Compound	Symmetry	Functional	Spontaneous magnetization [T]
Rb2CaUS4	#10	r2SCAN+rVV10	0.10